Computed values

When Ga_Si–Zn_Si in diamond cubic Si (charge 0, spin 1/2, about Cs symmetry, nucleus: Si with 3 Si at 2.32 to 2.36 Å and 1 Zn at 2.39 Å, with the most spin, mean of 2 alike) is calculated with HSE (remark: probably depends on the cell's size; the isotropic part lacks core polarization), the Si-29 contact hyperfine constant is -41.5 MHz and the ²⁹Si anisotropic hyperfine parameter b (with A∥ = a + 2b) is -19.5 MHz.

When the point defect P_Si in β-Si₃N₄ (charge 0, spin 1/2, about C1 symmetry, nucleus: Si with 4 N at 1.72 to 1.74 Å, 3.15 Å from the atom with the most spin) is calculated with DD-PBE0 on HSE06 geometries (remark: this charge is never the stable one; the isotropic part lacks core polarization), the Si-29 contact hyperfine constant is -130 MHz and the ²⁹Si anisotropic hyperfine parameter b (with A∥ = a + 2b) is -8.13 MHz.

When Cl_C–Va_C in 4H-SiC (4H polytype, charge +2, spin 1/2, on the quasi-cubic site of C and the quasi-cubic site of C, about C1 symmetry, nucleus: Si with 2 C at 2.01 to 2.04 Å and 3 Si at 2.30 to 2.65 Å, 2.65 Å from the atom with the most spin) is calculated with DD-PBE0 on HSE06 geometries (remark: the isotropic part lacks core polarization), the Si-29 contact hyperfine constant is 67.1 MHz and the ²⁹Si anisotropic hyperfine parameter b (with A∥ = a + 2b) is -8.49 MHz.